When PbZnSe2 [P4/mmm, no. 123] is calculated with SOGGA, the density of states within about 0.2 eV of the Fermi level is 0.220 states/eV per atom and the mean Fermi velocity is 7.369 10⁵ m/s.

We ran rev-vdW-DF2 on HfTiTe4 [P2/m] and found that its density of states within about 0.2 eV of the Fermi level is 0.395 states/eV per atom.

We ran r²SCAN+rVV10 on W4Mo3 [I4/mmm, no. 139] (+2% strain along [110], no Poisson relaxation) (remark: doubtful) and found that its density of states within about 0.2 eV of the Fermi level is 0.446 states/eV per atom.

We ran DFT-PBEsol on Ti2PSb [P63/mmc, no. 194] (ε_[11-20] = -2%, uniaxial) and found that its density of states within about 0.2 eV of the Fermi level is 0.350 states/eV per atom, its energy relative to the unstrained cell is 3.847 meV/atom and its uniaxial stress, positive in tension is -3.026 GPa.

We ran r²SCAN-L on Au2CuIn [P4/mmm, no. 123] and found that its density of states within about 0.2 eV of the Fermi level is 0.287 states/eV per atom and its mean Fermi velocity is 11.60 10⁵ m/s.

When NpCo2Ge2 [I4/mmm, no. 139] is calculated with PBEsol+SOC, the density of states within about 0.2 eV of the Fermi level is 1.651 states/eV per atom, the largest spin moment on one atom is 3.054 μB and the largest orbital moment on one atom, in size is 3.085 μB.

When Ta5WMn4 [P4/mmm, no. 123] (under an applied pressure of 12 GPa) is calculated with WC, the density of states within about 0.2 eV of the Fermi level is 0.515 states/eV per atom.

We ran DFT (LDA) on YPt3B2 [P6/mmm, no. 191] and found that its density of states within about 0.2 eV of the Fermi level is 0.575 states/eV per atom.